Computed values

r2SCAN run on LiAgTc2O8 (#164) finished: E_above_hull = 31 meV/atom, E_coh per atom = 4.79 eV/atom, volumetric mass density = 4.13 g/cm3
r2SCAN run on Gd2Cu2O2TeSe (#99) finished: E_above_hull = 49 meV/atom, E_coh per atom = 5.35 eV/atom, volumetric mass density = 7.92 g/cm3, E_form (SOC) = -2.060 eV/atom